compound, symmetry, system, method, remark, result, expt.
NbSe2, -, "2D sheet, in the MoSe2 lattice", GFN1-xTB (tight binding), without LO-TO splitting, top optical phonon 249 cm-1, -
Zr2Rh4AlSb, R-3m, -, MACE-MPA-0 (machine-learned potential), -, energy of formation -0.82 eV/atom, -
rock-salt MgO, -, (001)-plane biaxial strain: -2.4%, PBEsol, -, mean electronic relative permittivity 3.234; long-wavelength refractive index (mean over directions) 1.798; birefringence (extraordinary less ordinary index) 0.027, "unstrained MgO (Fm-3m): electronic permittivity 2.95 (square of refractive index), refractive index 1.7366 (at 589 nm, isotropic)"
SnSi5, #156, -, PBE+rVV10L, doubtful, elastic constant C44 41.78 GPa; Poisson's ratio (Hill average) 0.258; Vickers hardness (empirical estimate) 6.608 GPa; longitudinal speed of sound in a polycrystal 6.503 km/s; transverse speed of sound in a polycrystal 3.713 km/s; elastic Debye temperature 434.6 K, -
NbTiSi2, Cmmm, -, PBEsol, -, volume 14.9 Å³/atom, -
ZnSnS2, P-6m2, -, B3LYP, -, theoretical band gap 1.42 eV, -
Sn2LiAg3H4, C2, -, r2SCAN, -, density of states within about 0.2 eV of the Fermi level 0.183 states/eV per atom, -
MoSe2, -, "2D sheet, biaxial strain ε∥ = +1%", LDA, -, "energy relative to the unstrained cell 2.699 meV/atom; mean in-plane stress, positive in tension 1.450 N/m", -
Ti4PdPt3Sn4, #215, -, PBE0, -, theoretical band gap 1.80 eV, -
Sr2InPO6, #123, -, AM05, -, mean electron mass 0.26 m_e, -
Li2CdZnP2, R3m, +1% biaxial strain in the (0001) plane, PBEsol, doubtful, static permittivity 17.8, -
La2YLuO6, #156, uniaxial strain ε = +1% along [0001], AM05, -, mean electron mass 1.05 m_e, -
LaScO3, #156, -, AM05, -, energy of formation -3.30 eV/atom, -
CoPdGeSi, #25, -, WC, doubtful, density of states within about 0.2 eV of the Fermi level 0.527 states/eV per atom, -
CdZnTe2, P3m1, "+3% biaxial strain in the (0001) plane, other dimensions held", PBEsol, without LO-TO splitting, top optical phonon 164 cm-1, -
MgZn3S4, #215, (111)-plane biaxial strain: -1%, PBE, -, volume 20.6 Å³/atom, -